DFT results

Within r²SCAN, SrV2O6 (space group C222) is found to have a refractive index for polarisation parallel to the a-axis of 1.954, a refractive index for light polarized along the b axis of 1.910 and a refractive index for light polarized along the c axis of 1.868. Within r²SCAN, CrAl6Ca4O16 (space group I-4) is found to have a no of 1.629 and a refractive index for light polarized along the c axis of 1.632. TeSe3O (space group P1) was studied in r²SCAN, where its refractive index n for polarisation along θ = 77° from z, φ = 15° from x equals 2.595, its refractive index n for polarisation along θ = 87° from z, φ = −76° from x equals 2.990 and its refractive index n for polarisation along θ = 13° from z, φ = −179° from x equals 3.234. Within r2SCAN and r2SCAN+rVV10, Zn2Cd2Te3Se (space group C2) is found to have a refractive index n for polarisation along θ = 85° from z, φ = 180° from x of 2.713, a refractive index n for polarisation along θ = 5° from z, φ = 0° from x of 2.741 and a refractive index for light polarized along the b axis of 2.741. Experimentally, SiC (6H, P63mc) has a refractive index of 2.68 (at 620 nm, along c, 293 K). Experimentally, SiC (hexagonal, P63mc) has a refractive index of 2.6771 (at 514.5 nm, in the basal plane, 298 K). Within r²SCAN, SiC (space group P3m1) is found to have a no of 2.554 and a refractive index for light polarized along the c axis of 2.590. Within r²SCAN, LiSr4Si4N8F (space group P4nc) is found to have a no of 2.049 and a refractive index for light polarized along the c axis of 2.061. Within r²SCAN, InAg2BS4 (space group I-4) is found to have a no of 2.625 and a refractive index for light polarized along the c axis of 2.589. Zn2OSe (space group I-42d) was studied in r²SCAN, where its no equals 2.445 and its refractive index for light polarized along the c axis equals 2.495. Al2SiS (space group I-42d) was studied in r²SCAN, where its no equals 2.917 and its refractive index for light polarized along the c axis equals 3.012. Bi2BaF12 (space group P1) was studied in r²SCAN, where its refractive index n for polarisation along θ = 80° from z, φ = −175° from x equals 1.541, its refractive index n for polarisation along θ = 85° from z, φ = 94° from x equals 1.559 and its refractive index n for polarisation along θ = 11° from z, φ = −25° from x equals 1.569. LiNbWO6 (space group P-421m) was studied in r²SCAN, where its no equals 2.313 and its refractive index for light polarized along the c axis equals 2.050. Within r²SCAN, ZrAg3F7 (space group Cm) is found to have a refractive index n for polarisation along θ = 61° from z, φ = 0° from x of 1.699, a refractive index for light polarized along the b axis of 1.718 and a refractive index for light polarized along the c axis of 1.734. Within r²SCAN, Sr3BaSb2O (space group I4mm) is found to have a no of 2.753 and a refractive index for light polarized along the c axis of 2.641. Within r²SCAN, CdCa2P2 (space group Cmc21) is found to have a refractive index for polarisation parallel to the a-axis of 2.890, a refractive index for light polarized along the b axis of 2.905 and a refractive index for light polarized along the c axis of 2.851. ZnSr2Sb2 (space group Cmc21) was studied in r2SCAN and r2SCAN+rVV10, where its refractive index for polarisation parallel to the a-axis equals 3.258, its refractive index for light polarized along the b axis equals 3.147 and its refractive index for light polarized along the c axis equals 3.200. Within r²SCAN, BiCaO3 (space group R3) is found to have a no of 2.241 and a refractive index for light polarized along the c axis of 2.009.